Calculated properties

compound & system & theory & remark & base-10 logarithm of the rate constant (s⁻¹) at 100 °C, with the adsorbed state as the initial state & base-10 logarithm of the rate constant (s⁻¹) at 200 °C, with the adsorbed state as the initial state & base-10 logarithm of the rate constant (s⁻¹) at 300 °C, with the adsorbed state as the initial state & base-10 logarithm of the rate constant (s⁻¹) at 400 °C, with the adsorbed state as the initial state \\
\hline
hydroxylated (101) surface of α-cristobalite SiO2, 4.9 OH nm⁻², all single silanols & reaction O-InEt2* + O3 → O-InEt(OOOEt)* (oxidant's insertion; following O-H* + InEt3 → O-InEt2* + C2H6; the grafted In is bonded to one O and one OH of the surface), slab model with a 1.63 nm² lateral cell & transition-state theory on rev-vdW-DF2//r2SCAN+rVV10 & not checked against measurements; an electron probably moves on adsorption; its electronic state is in doubt; one determinant describes ozone poorly; the surface has already gained unpaired spins & 11.7 & 11.8 & 11.9 & 12.0 \\